Computed values

Q: What does r2SCAN meta-GGA give for GeHf (Pnma)?
A: The density is 11.49 g/cc, the decomposition energy ΔE_d (compound minus competing phases) is 2 meV/atom, the atomisation energy per atom is 5.81 eV per atom and the total density of states (TDOS) at E_F is 0.17 per eV per atom.

Q: What does r2SCAN+rVV10 give for Ce2ZnSb4 (P-4m2)?
A: The density is 7.18 g/cc, the decomposition energy ΔE_d (compound minus competing phases) is -40 meV/atom, the atomisation energy per atom is 3.94 eV per atom and the total density of states (TDOS) at E_F is 0.47 per eV per atom.

Q: What does r2SCAN+rVV10 give for β-cadmium indium selenide (I-4)?
A: The density is 5.46 g/cc, the decomposition energy ΔE_d (compound minus competing phases) is -25 meV/atom and the atomisation energy per atom is 3.20 eV per atom.
As measured, CdIn2Se4 (I-4) has a density of 5.54 g/cm³ (β).

Task: estimate the r2SCAN meta-GGA result for Zr2C (dizirconium carbide) (Pn-3m) (non-spin-polarized).
Answer: density 5.32 g/cc, atomisation energy per atom 6.25 eV per atom and total density of states (TDOS) at E_F 0.897 per eV per atom

Task: estimate the r2SCAN meta-GGA result for InLu3 (P6_3/mmc).
Answer: density 10.07 g/cc, decomposition energy ΔE_d (compound minus competing phases) 11 meV/atom, atomisation energy per atom 4.15 eV per atom and total density of states (TDOS) at E_F 0.89 per eV per atom

Task: estimate the r2SCAN meta-GGA result for CaF6Ni2 (Pbcn).
Answer: density 4.21 g/cc, decomposition energy ΔE_d (compound minus competing phases) 28 meV/atom and atomisation energy per atom 4.74 eV per atom

Task: estimate the r2SCAN+rVV10 result for K2SnSe2 (P21/c).
Answer: density 3.49 g/cc, decomposition energy ΔE_d (compound minus competing phases) 64 meV/atom and atomisation energy per atom 3.18 eV per atom

Q: What does r2SCAN+rVV10 give for cubic MgO6Pb2Te?
A: The density is 8.75 g/cc, the decomposition energy ΔE_d (compound minus competing phases) is -14 meV/atom and the atomisation energy per atom is 4.44 eV per atom.

Task: estimate the DFT (PBEsol) result for GaTi4N3 (P63/mmc).
Answer: density 5.75 g/cc, decomposition energy ΔE_d (compound minus competing phases) -21 meV/atom and total density of states (TDOS) at E_F 0.17 per eV per atom

Task: estimate the r2SCAN meta-GGA result for Ir7La23Mg4 (P6_3mc).
Answer: density 7.35 g/cc, decomposition energy ΔE_d (compound minus competing phases) -7 meV/atom, atomisation energy per atom 4.82 eV per atom and total density of states (TDOS) at E_F 0.98 per eV per atom

Task: estimate the r2SCAN meta-GGA result for PrYMg4 (F-43m).
Answer: density 3.38 g/cc, decomposition energy ΔE_d (compound minus competing phases) 20 meV/atom and total density of states (TDOS) at E_F 1.08 per eV per atom

Q: What does r2SCAN meta-GGA give for Fe5Sn7 (I4mm)?
A: The density is 7.88 g/cc, the decomposition energy ΔE_d (compound minus competing phases) is 156 meV/atom, the atomisation energy per atom is 3.69 eV per atom and the total density of states (TDOS) at E_F is 0.51 per eV per atom.

Task: estimate the r2SCAN meta-GGA result for Heusler GeLiPd2.
Answer: density 8.88 g/cc, decomposition energy ΔE_d (compound minus competing phases) -23 meV/atom, atomisation energy per atom 4.00 eV per atom and total density of states (TDOS) at E_F 0.41 per eV per atom

Q: What does r2SCAN meta-GGA give for Sr8Bi11TaO38 (P2)?
A: The density is 6.89 g/cc, the decomposition energy ΔE_d (compound minus competing phases) is 73 meV/atom and the atomisation energy per atom is 4.40 eV per atom.

Q: What does r2SCAN+rVV10 give for CaZrV2O8 (I-4m2)?
A: The density is 4.01 g/cc, the decomposition energy ΔE_d (compound minus competing phases) is -17 meV/atom and the atomisation energy per atom is 6.51 eV per atom.

Task: estimate the r2SCAN meta-GGA result for AgBaErS3 (C2/m).
Answer: density 5.76 g/cc and decomposition energy ΔE_d (compound minus competing phases) 11 meV/atom

Q: What does r2SCAN+rVV10 give for AgC2O2 (P21/c)?
A: The density is 4.61 g/cc, the decomposition energy ΔE_d (compound minus competing phases) is 432 meV/atom and the atomisation energy per atom is 5.26 eV per atom.

Task: estimate the r2SCAN+U result for CaCo4O8 (C2/m).
Answer: density 4.49 g/cc and decomposition energy ΔE_d (compound minus competing phases) 38 meV/atom

Q: What does r2SCAN+rVV10 give for Se6Sn5 (R-3m)?
A: The density is 6.07 g/cc, the decomposition energy ΔE_d (compound minus competing phases) is 43 meV/atom, the atomisation energy per atom is 3.47 eV per atom and the total density of states (TDOS) at E_F is 0.37 per eV per atom.

Task: estimate the r2SCAN+rVV10 result for Ho2V2O7 (Fd-3m).
Answer: density 7.35 g/cc and decomposition energy ΔE_d (compound minus competing phases) 37 meV/atom

Task: estimate the r2SCAN meta-GGA result for Al3FeMn2 (C2/m).
Answer: density 5.03 g/cc, decomposition energy ΔE_d (compound minus competing phases) 7 meV/atom, atomisation energy per atom 3.95 eV per atom and total density of states (TDOS) at E_F 0.57 per eV per atom

Task: estimate the r2SCAN meta-GGA result for Zr8Al32C32O (P3m1) (no spin).
Answer: density 3.86 g/cc, atomisation energy per atom 5.96 eV per atom and total density of states (TDOS) at E_F 0.243 per eV per atom

Task: estimate the r2SCAN+rVV10 result for BiIn2Te4 (I4/m).
Answer: density 6.30 g/cc, decomposition energy ΔE_d (compound minus competing phases) 78 meV/atom and atomisation energy per atom 2.85 eV per atom

Q: What does r2SCAN meta-GGA give for Fe3Ga2Ge4 (Cmcm) (non-spin-polarized)?
A: The density is 8.15 g/cc, the atomisation energy per atom is 3.76 eV per atom and the total density of states (TDOS) at E_F is 0.496 per eV per atom.

Task: estimate the r2SCAN meta-GGA result for Al15O32Sn8W (P1).
Answer: density 4.26 g/cc and atomisation energy per atom 5.75 eV per atom

Task: estimate the r2SCAN meta-GGA result for PtRh3 (I4/mmm).
Answer: density 14.83 g/cc, decomposition energy ΔE_d (compound minus competing phases) -1 meV/atom, atomisation energy per atom 5.52 eV per atom and total density of states (TDOS) at E_F 1.42 per eV per atom

Q: What does r2SCAN meta-GGA give for wurtzite-stannite CdCu2S4Si?
A: The density is 4.30 g/cc, the decomposition energy ΔE_d (compound minus competing phases) is -17 meV/atom and the atomisation energy per atom is 3.81 eV per atom.
In experiments on it, the density is 4.2621 g/cm³ (low-temperature, orthorhombic, X-ray density).

Task: estimate the r2SCAN+rVV10 result for CaLa3Te4 (Cmmm).
Answer: density 6.04 g/cc, decomposition energy ΔE_d (compound minus competing phases) 25 meV/atom, atomisation energy per atom 4.95 eV per atom and total density of states (TDOS) at E_F 0.54 per eV per atom

Q: What does r2SCAN meta-GGA give for parakeldyshite (Na2O7Si2Zr)?
A: The density is 3.40 g/cc, the decomposition energy ΔE_d (compound minus competing phases) is -8 meV/atom and the atomisation energy per atom is 6.09 eV per atom.
When it is measured, the density is 3.34 g/cm³ (triclinic, single crystal, X-ray density, X-ray diffraction).

Task: estimate the r2SCAN meta-GGA result for B2Ru5W3 (P4/mbm).
Answer: density 13.98 g/cc, decomposition energy ΔE_d (compound minus competing phases) 82 meV/atom, atomisation energy per atom 6.88 eV per atom and total density of states (TDOS) at E_F 0.79 per eV per atom

Q: What does r2SCAN+rVV10 give for AsO4TlZn (P2_1)?
A: The density is 6.20 g/cc, the decomposition energy ΔE_d (compound minus competing phases) is -25 meV/atom and the atomisation energy per atom is 4.10 eV per atom.

Q: What does r2SCAN meta-GGA give for FeMn3 (P1)?
A: The density is 6.76 g/cc, the decomposition energy ΔE_d (compound minus competing phases) is 97 meV/atom, the atomisation energy per atom is 3.49 eV per atom and the total density of states (TDOS) at E_F is 0.72 per eV per atom.